First-principles data

crystal; space group; case; functional; remark; result
*SiCl2F2 → *SiCl2F + *F on NiSi2(111) (Si-terminated); -; -; harmonic transition-state theory on rev-vdW-DF2; "this method missed its lab check on barriers; DFT didn't follow the whole path"; "log10 kf(200 °C) in s⁻¹ 2.3; log10 kf(300 °C) in s⁻¹ 4.0; log10 kf(400 °C) in s⁻¹ 5.2; 300 °C reverse rate constant per site at unit coverages, log10(k/s⁻¹) -2.1; base-10 logarithm of the reactive sticking coefficient at 300 °C -9.6"
gas-phase dissociative electron attachment e⁻ + MoEtCl4 → MoEtCl3 + Cl⁻; -; -; B2GP-PLYP-D3(BJ)//ωB97X-D3(BJ); not checked against measurements; thermochemical threshold at 0 K -1.24 eV
C; Fd-3m; Co on C's site, charge +1, no free-carrier scattering, 1e20 defects/cm³; HSE06 (partly with r²SCAN force constants) + T-matrix and Boltzmann transport; "the same calculation in r2SCAN missed its lab check on dopants that give free carriers; from a small supercell, whose images affect the defect strongly"; "κL (300 K, boundary MFP 20 nm) 65.3 W/mK; κL (300 K, boundary MFP 100 nm) 182 W/mK; κL (300 K, boundary MFP 1000 nm) 364 W/mK"
amorphous Ga-Zn oxide (Ga:Zn = 2:1); -; "Ga atom (bonded to 4 O; 3.79 Å from the defect) at an O vacancy (charge +2; the missing O was bonded to 2 Ga and 1 Zn; nearest metals Zn at 2.6 Å, Ga at 2.9 Å, Ga at 3.0 Å, Ga at 3.1 Å and Ga at 3.2 Å)"; r²SCAN; "not checked against measurements; a learned potential made the glass; without the cell's charged background, about 0.2 eV higher per unit of positive charge; with the core hole its sign may differ"; "Ga 1s binding energy shift in the initial-state approximation, relative to the Ga mean in the pristine film -0.34 eV; Ga 1s binding energy shift without final-state effects, relative to the same atom in the absence of the defect 0.11 eV"
Ru(0001), with a quarter layer of O in hcp hollows (2×2); -; reaction RuO4 → RuO3* + O*, 1.01 nm² cell, gas at 10 Pa; transition-state theory on optB88-vdW//r²SCAN+rVV10; "r2SCAN+rVV10 missed its lab check on sticking probabilities; a lower, reacted state exists; its electronic state is in doubt; the product can fall back, so it assumes a further step that takes 1 s"; "log10(net TOF / s⁻¹) at 150 °C, without competing reactions -2.2; log10(net TOF / s⁻¹) at 250 °C, without competing reactions -1.7; log10(net TOF / s⁻¹) at 350 °C, without competing reactions -1.4; log10(net TOF / s⁻¹) at 450 °C, without competing reactions -1.2"
reactant complex of the gas-phase protolysis MoH2Cp2 + CH3OH → MoH(CH3O)Cp2 + H2; -; S = 0; r²SCAN-D4//ωB97X-D3(BJ); not checked against measurements; H(298 K) − ΣH(free reactants, 298 K) -29.2 kJ mol⁻¹
zinc blende indium(III) phosphide; F-43m, cubic; oxygen at an interstitial site, charge 0, atom: In with 1 O at 2.09 Å and 3 P at 2.52 to 2.53 Å, 2.1 Å from the defect; r²SCAN ΔSCF; "such values missed their lab check, which had only other elements; one k-point can split like atoms by about 0.3 eV"; "change in indium 3d binding energy from its perfect-crystal value -0.03 eV; initial-state contribution to the In 3d core-level shift relative to the perfect crystal -0.17 eV; screening contribution to the In 3d binding-energy shift with respect to the pristine crystal 0.14 eV"
transition state of the gas-phase reaction MoO2Br2 + Si(OCH3)(OSiH3)3 → MoO2(OSi(OSiH3)3)Br + CH3Br; -; "singlet path; second reactant: a molecular model of a methoxy group; surface modeled: silica"; ωB97X-D3(BJ); -; "absolute frequency of the imaginary mode 577 cm-1; q_Hirshfeld (first reactant fragment) -0.13 e"
bare TiN(100) slab; -; "reaction MoCl5 → MoCl4* + Cl* at a full inhibitor layer of pyridine (bound by pyridine → C5H4N* + ½ H2; 4.5 per nm²), in-plane cell area 1.78 nm²"; optB88-vdW//r²SCAN+rVV10; not checked against measurements; final-state energy with products adsorbed, relative to reactants at infinite separation -2.28 eV
a-SiOCN containing 11 at.% H (Si40O40N18C10H14 cell); -; one CO2 molecule, at one cell's bottleneck, in a ring of 10 Si, 3 C and 7 O atoms, centred 1.48 Å from the nearest atom of the undisturbed glass, closest contact O to H 2.06 Å, at the transition state; r²SCAN+rVV10; "the glass is a bond-switching model; for the intact gas, which may also react with the glass"; "maximum guest harmonic frequency in the frozen-host approximation 2410 cm-1; 2nd highest harmonic eigenfrequency of the guest with the glass immobilised 1350 cm-1; guest harm. vib. freq. (3rd highest, glass fixed) 640 cm-1; 4th highest harmonic vibrational wavenumber of the guest in the rigid glass 610 cm-1; 5th highest harmonic vibrational wavenumber of the guest in the rigid glass 250 cm-1; 6th highest harmonic vibrational wavenumber of the guest in the rigid glass 220 cm-1"
2H-molybdenum disulphide; P6_3/mmc, hexagonal; defect pair of sulfur-site carbon and sulfur-site chlorine, 2H polytype, at the measured lattice, charge -1, C3v symmetry, atom: the defect's C, with 3 Mo as neighbours; r²SCAN; -; "on-site force constant along the stiffest axis (all other atoms fixed) 17.6 eV/Å²; self-force constant along the middle principal axis with the rest of the lattice frozen 17.1 eV/Å²; on-site IFC (softest axis, other atoms fixed) 14.7 eV/Å²"
(101) face of alpha-cristobalite SiO2 carrying 4.9 hydroxyls per square nanometre as single silanols; -; O atom (bonded to C and Al) of intact adsorbed Al(OiPr)3, adsorption density 0.61 nm⁻²; PBEsol ΔSCF on r²SCAN+rVV10 geometries; not checked against measurements; core-level O 1s binding-energy shift (relative to O bonded to C and Al in gaseous Al(OiPr)3) -0.66 eV
organosilicate glass (SiCOH) with one methyl group to each Si (modelled as Si22C22O33H66); -; reaction Si-O + HF → Si-F + H-O of one molecule with one Si-O bond, at one 1.63 Å bond picked as typical, with the attacked Si bonded to 3 O and 1 C, and the leaving O to 2 Si at an angle of 133° to the bond, before the molecule comes; r²SCAN+rVV10; the glass is a bond-switching model; "Bader charge on Si at the site of attack 3.15 e; AIM charge on the departing oxygen atom -1.64 e"
hydroxylated α-Al2O3(0001) slab carrying 15.3 bridging OH groups per square nanometer of surface; -; "Cl atom (bonded to Si; accepting 2 H bonds from O; one of 2 alike) of intact adsorbed Si2Cl6, adsorption density 0.73 nm⁻²"; HSE06 ΔSCF on r²SCAN+rVV10 geometries; "not checked against measurements; partly dissociated, with a bond stretched by over 18%; a bond of the surface opens"; ΔBE(Cl 2p3/2) vs. Cl bonded to Si in Si2Cl6(g) -4.34 eV
gaseous IrF4; -; 10 Pa in N2 carrier gas at 100 Pa; unimolecular rate theory on CCSD(T)//PBE0-D3(BJ); "the same calculation in ωB97M-V missed its lab check on main-group rates; the program warned about an electronic state"; "common logarithm of the upper bound to the total one-step unimolecular thermal decomposition rate in s⁻¹ at 100 °C -35.5; common logarithm of the upper bound to the total one-step unimolecular thermal decomposition rate in s⁻¹ at 200 °C -24.9; common logarithm of the upper bound to the total one-step unimolecular thermal decomposition rate in s⁻¹ at 300 °C -18.1; common logarithm of the upper bound to the total one-step unimolecular thermal decomposition rate in s⁻¹ at 400 °C -13.4"
reaction Ru(C6H6)(chd)* → Ru(C6H6)* + chd* on Ru/Si-terminated CsCl-type RuSi(110); -; chd: 1,3-cyclohexadiene; harmonic transition-state theory on rev-vdW-DF2; "this method missed its lab check on barriers; only an estimate, as no saddle converged"; "log10 kf(200 °C) in s⁻¹ -18.1; log10 kf(300 °C) in s⁻¹ -12.5; log10 kf(400 °C) in s⁻¹ -8.6; 300 °C reverse rate constant per site at unit coverages, log10(k/s⁻¹) -30.0; base-10 logarithm of the reactive sticking coefficient at 300 °C -23.1"
acac adsorbed on Al-terminated θ-CuAl2(001) precovered with 10.9 O per nm²; -; 1.46 nm² cell, acac: acetylacetonate; r²SCAN+rVV10//rev-vdW-DF2; "the same calculation in rev-vdW-DF2 missed its lab check on clean surfaces; the surface itself rearranges; the layer has a lower arrangement that the search missed; may include a further rebuilding of the surface"; "E_f [CH4(g)/H2O(g)/H2(g) reference] 3.29 eV; E_ads − E_ads(clean surface), positive if weaker 0.22 eV"
O-site N dopant in amorphous InGaZnO (In/Ga/Zn = 2/3/1); -; O site originally coordinated by Ga (1.98 Å) and three In (2.14, 2.20 and 2.28 Å); HISS; "a learned potential made the glass; not checked against measurements, and a related check on crystals missed; a single hole may be bound too weakly; one site in one model"; defect correlation energy U_eff -1.20 eV
bare (111) face of Pt; -; one impact of a neutral 4 eV Xe atom, 45° off-normal incidence, aimed along a line 1.09 Å from one top-layer Pt atom and 1.00 Å from another, substrate temperature 0 K; r²SCAN molecular dynamics; "not checked against measurements; one trajectory, not a mean"; final number of broken substrate bonds 0.00
bcc Mo Σ3(110) twist GB with S solute; -; substitutional at Mo site, 1.19 solute atoms/nm²; r²SCAN; -; "d_min(S-Mo) 2.51 Å; Bader charge of the S solute -1.10 e; additional expansion perpendicular to the boundary plane vs. the clean boundary -0.04 Å"
atomic O adsorbed on bare rutile GeO2(110); -; coverage 0.93 per nm²; r²SCAN+rVV10; -; "net QTAIM charge of the adsorbate -0.53 e; vacuum level shift ΔE_vac due to adsorption 0.07 eV; absolute net spin population of the adsorbate from Hirshfeld analysis 0.00 μ_B"
low-density amorphous structure of InGaZnO4 at 5.53 grams per cubic centimetre; -; O atom (neighbours Ga at 1.82 Å (which has 4 O), Ga at 1.86 Å (5 O), Zn at 2.07 Å (5 O)), defect-free, melt-quenched sample 2, broadened by 1 eV, energy scale aligned to the experimental peak of ZnO; LAK with a full core hole on r²SCAN geometries; "such values missed their lab check; a learned potential made the glass"; "rising-edge energy at 0.25 Mb in the O K-edge absorption spectrum 532.28 eV; O K-edge XAS centroid (528–548 eV) 538.81 eV; O K-edge XAS peak position (1st of 2 peaks) 535.2 eV; photon energy of O K-edge absorption peak 2 of 2 542.6 eV"
freestanding (111)-oriented monoclinic HfO2 (P21/c) thin film with a thickness of 5 cation layers; -; 49 Å² surface cell, 3 HCl added to each of the top and bottom faces; r²SCAN+rVV10; "not checked against measurements; sensitive to the arrangement of H"; "absolute vacuum-level difference between the two surfaces 0.05 eV; IE shift vs. bare film (from bulk Ev, avg. of both faces) 0.90 eV"
4H-SiC; P63mc; Zr on Si's site, on the 2a site with 4 C neighbours at a mean 1.88 Å, with the pure elements as reservoirs; HSE06; "a hybrid suits this metal reservoir poorly; not checked against measurements"; "formation energy ΔEf with the Fermi level at the center of the bandgap 1.93 eV; defect charge state q (EF at midgap) 0.00 e; formation energy at the VBM for charge state 0 1.93 eV"
the gas-phase dissociative ionization e⁻ + MoCpBr2 → MoBr2 + Cp⁺ + 2 e⁻; -; -; B2GP-PLYP-D3(BJ)//ωB97X-D3(BJ); not checked against measurements; thermochemical threshold at 0 K 12.21 eV
gas-phase electron-impact dissociative ionization GeH2(PH3) + e⁻ → PH3⁺ + GeH2 + 2e⁻; -; -; PBE0-D3(BJ)//ωB97X-D3(BJ); not checked against measurements; thermochemical threshold at 0 K 10.71 eV
(21-30) 180° domain wall in wurtzite Zn0.833Mg0.167O; -; array of kinks spaced 2.5 cells apart on an IDB*, wall moves as the kinks move, one random distribution of the atoms over 216 sites; r²SCAN+rVV10; -; "a (single domain) 3.232 Å; c-axis length of the single-domain crystal 5.179 Å"
Ti substituting for Ru at the Σ5 (310)[001] symmetric tilt grain boundary in CsCl-type RuAl; -; substituting for Ru 0.6 Å from the boundary plane, one solute atom per 0.84 nm²; r²SCAN; not checked against measurements; segregation energy from substitutional solution in the RuAl bulk (negative when the solute is bound) -0.49 eV
the gas-phase dissociative electron attachment e⁻ + RuH2(PF3)4 → RuH2(PF3)3 + PF3⁻; -; -; PBE0-D3(BJ)//ωB97X-D3(BJ); not checked against measurements; thermochemical threshold at 0 K 2.17 eV
HCl on the (101) face of fluorinated anatase TiO2 with 5.2 terminal F and 5.2 bridging F per nm²; -; molecularly adsorbed at 0.86 per nm²; r²SCAN+rVV10; -; "net QTAIM charge of the adsorbate 0.02 e; vacuum level shift ΔE_vac due to adsorption 0.09 eV"
amorphous In-Ga-Zn oxide (In:Ga:Zn = 3:1:1); -; "O atom (neighbours Zn at 2.09 Å (which has 4 O), In at 2.14 Å (4 O), In at 2.15 Å (6 O), In at 2.33 Å (5 O); 2.88 Å from the defect) at an O vacancy (charge +1; the missing O was bonded to 4 In; nearest metals In at 2.1 Å, In at 2.2 Å, In at 2.5 Å, In at 2.6 Å and In at 3.6 Å)"; LAK on r²SCAN geometries; "not checked against measurements; a learned potential made the glass; the structure isn't a minimum in HSE06; this form is never the stable one in HSE06"; "¹⁷O isotropic hyperfine coupling constant -37.4 MHz; smallest-magnitude principal value of the ¹⁷O hyperfine tensor -26.6 MHz; ¹⁷O hyperfine coupling Ayy (intermediate-magnitude principal value) -26.9 MHz; principal ¹⁷O HFCC (largest in magnitude) -58.8 MHz"
hydrogen-passivated Ge(100)-2×1 surface with a single H on every dimer atom; -; "N atom (in C2H6N; bonded to 2 C, and to Ge of the surface) of the adsorbed product of the step Ge-H* + SiMe3(NMe2) → Ge-NMe2* + SiHMe3, adsorption density 0.78 nm⁻²"; r²SCAN+rVV10; the product may have lower forms; "N-C bond distance 1.45 Å; d(N–Ge_surf) 1.86 Å; vertical distance above the highest heavy atom of the adsorbate-free surface 1.8 Å"